Calculated properties

r²SCAN predicts that a neutral C-site vacancy in rhombohedral Ti4CrCN4 (R3m) (40-atom cell) has an average outward displacement of the defect's nearest neighbors of 0.072 Å and a maximum change in position of a host atom of 0.075 Å. PET-OMAD-S (machine-learned potential) predicts that the (110) surface of BaLa2Zn3 (P4/mmm) (8.0 Å film) has a surface formation energy of 0.6 J m-2. PBEsol predicts that a substitutional vanadium impurity at the Si site (site 1 of 2) in monoclinic silica (C2/c) (16.7% V) has a total magnetic moment per cell of 1 Bohr magnetons and a maximum local spin moment of 0.747 Bohr magnetons. SOGGA predicts that the (001) orthorhombic Pt4In surface (Imma) (13.9 Å film) has a work function φ of 4.7 eV. AM05 predicts that tetragonal barium metatantalate (P4/mmm) has a calculated largest gap near E_F of 2.152 eV and a calculated energy gap between occupied and unoccupied states of 2.152 eV. In the lab, BaTa2O6 (orthorhombic) shows a band gap of 4.1 eV. r²SCAN predicts that monoclinic Al4Ga3B3P8As2 (Cm) has a direction-averaged hole mass m_h (harmonic mean) of 0.334 mₑ and a formation energy referenced to the R3m phases of Al2Ga3P4As and Al2B3P4As of 48.10 meV per atom. PBEsol predicts that tetragonal La4AlIn3O4 (I4mm) has a calculated E_gap of 0.0 eV. r²SCAN gives monoclinic AlNb2W5 (Pm) a bulk modulus B_0 of 249 GPa. LDA gives Bi substituting for Sn in a sheet of Sn2GeS2Se4 (25% Bi) (remark: doubtful) a total magnetic moment per cell of 0.000 Bohr magnetons and a maximum local spin moment of 0.000 Bohr magnetons. PBEsol predicts that the (001) orthorhombic Pd3CuZn surface (Cmcm) (4.0 Å film) has an average DOS within approximately ±0.2 eV of the Fermi level of 0.792 states/eV per atom. HSE06 gives the (001) orthorhombic NaCuZrTe3 surface (Pnma) (10.8 Å film) a surface formation energy of 0.3 J m-2. r2SCAN+SOC predicts that a substitutional Sn impurity at the Ge site in trigonal Ca3PdGa3Ge2 (P31m) (1 in 6) (remark: doubtful: it includes the strain energy of another functional's geometry) has a substitution energy of 0.4 eV. PBEsol gives tetragonal Hf2Sn (I4/mcm) a bulk modulus B_0 of 125 GPa. PBEsol gives Hf3ZrTa4Nb4 (Cm) an average DOS within approximately ±0.4 eV of the Fermi level of 1.285 states/eV per atom and a formation energy referenced to the P3m1 phases of HfTaNb and ZrTaNb of 0.062 meV per atom. LDA gives Mn2Fe5Ni7 (P4/mmm) an average DOS within approximately ±0.4 eV of the Fermi level of 1.217 states/eV per atom, a spin polarization near E_F of -3.17 % and a maximum local spin moment of 2.404 Bohr magnetons. r²SCAN gives a neutral Br-site vacancy (next to 1 Sc) in rhombohedral KNa2ScBr6 (R3) (40-atom cell) a maximum change in position of a host atom of 0.768 Å. PBEsol predicts that the (101) tetragonal ScTi2Fe3 surface (P4/mmm) (11.2 Å film) has a work function φ of 3.7 eV. r²SCAN predicts that a substitutional Pb impurity at the Al site in rhombohedral Ga4AlAsSb4 (R3m) (1 in 4) has an a-axis lattice constant of 4.304 Å, a unit-cell parameter c of 52.88 Å, a mean distance between the dopant and its 4 nearest neighbours of 2.895 Å and a change in average atomic volume of 1.836 %. PBEsol predicts that the (100) tetragonal BaPdGeSi2 surface (I4mm) (4.4 Å film) has a work function φ of 3.6 eV. PET-OMat-S (machine-learned potential) gives triclinic HfPb5O8 (P1) (middle pair) (remark: doubtful: the cells may differ in a second way, such as a distortion that only some of them made, so their differences needn't come from the stated change) an E_int of the pair (< 0 for attraction) of 1.905 eV. LDA gives a freestanding sheet of hexagonal TeAsCl (P63mc) (2 layers) a direction-averaged hole mass m_h (harmonic mean) of 0.840 mₑ. HSE06 predicts that orthorhombic Sc4TaS2 (Cmcm) has an average DOS within approximately ±0.4 eV of the Fermi level of 0.493 states/eV per atom. MACE-MPA-0 (machine-learned potential) gives orthorhombic CoNiAs (Pnma) (remark: without LO-TO splitting) an ω_max(Γ) of 300 cm⁻¹. PBEsol+DMFT gives a substitutional Ni impurity at the Si site in zinc silicate-V (Imma) (1 in 4) a largest lasting magnetic moment of any d shell in the paramagnetic regime of 2.555 Bohr magnetons and a maximum instantaneous local moment of a d shell of 2.651 Bohr magnetons. MACE-MPA-0 (machine-learned potential) predicts that the (001) surface of CrB-type YSi (Cmcm) (11.4 Å film) has a surface formation energy of 1.3 J m-2. r²SCAN gives Ag substituting for Cu (site 2 of 3) in TiCu3Zn4 (P4/mmm) (1 in 12) an a-axis lattice constant of 3.987 Å, a unit-cell parameter c of 6.744 Å, a mean distance between the dopant and its 12 nearest neighbours of 2.785 Å and a change in average atomic volume of 1.422 %. r2SCAN+SOC predicts that a neutral N-site vacancy (site 3 of 3) in rhombohedral Zr4NbN5 (R-3m) (30-atom cell, from the pure elements) (remark: doubtful: it includes the strain energy of another functional's geometry) has a formation energy of 3.5 eV. vdW-DF-C09 gives the (110) surface of Ba2PoMnO6 (Fm-3m) (5.8 Å film) (remark: not the ground state) an E_vac − E_VBM of 3.8 eV. PET-MAD-S 1.6 (machine-learned potential) gives Ir3InAl2 (P4/mmm) a C44 of 109.0 GPa, a Poisson's ratio from the Hill-averaged bulk and shear moduli of 0.290, a v_L (polycrystal) of 4.767 km/s, a speed of sound (shear waves, polycrystal) of 2.592 km/s and a Debye temperature from elastic constants of 352.3 K. HSE06 predicts that Nb substituting for Zr in K2Ag2ZrTe4 (C222) (1 in 4) (remark: doubtful) has a calculated largest gap near E_F of 1.012 eV. PBEsol predicts that the (10-10) hexagonal MgCuP surface (P63mc) (10.2 Å film) has a work function φ of 4.3 eV. r²SCAN predicts that the (100) tetragonal Co3Si surface (I4/mmm) (7.1 Å film) has a net magnetization of 1.1 μB per atom.